DFT results

crystal, case, method, remark, result
uncharged 180° domain wall in an SnS-type monolayer of SnS, "at +2% strain along the armchair axis with the other axis held, started on a row with an upper metal, two walls per 10 cells", r²SCAN+rVV10, "not checked against measurements; the wall may be at a saddle, and functionals differ widely", domain-wall energy per unit length (negative when stripes are favoured) 71.46 meV/Å; wall width (from the steepest gradient between rows) 5.5 Å; ratio of the peak polar displacement between domain walls to that of the monodomain layer 1
uncharged 180° domain wall in an SnS-type monolayer of SnSe, "at +4% strain along the armchair axis with the other axis held, started on a row with an upper metal, two walls per 10 cells", PBEsol, "not checked against measurements; the walls overlap; the wall may be at a saddle, and functionals differ widely", domain-wall energy per unit length (negative when stripes are favoured) 15.36 meV/Å; ratio of the peak polar displacement between domain walls to that of the monodomain layer 0.84